Computed values

compound & space group & system & theory & remark & result \\
\hline
intermetallic Ba$_{3}$Sr$_{3}$Ca & P6$_{3}$/m & sodium substitutional on calcium, 25% Na doping & hybrid DFT (HSE06) & - & electronic density of states near the Fermi level (within about 0.4 eV) 1.208 states/eV per atom \\
VNi & P4/nmm & neutral Ni vacancy, 32-atom cell, Ni-rich & BLYP & doubtful: it includes the strain energy of another functional's geometry & formation energy E$_{f}$ 1.1 eV \\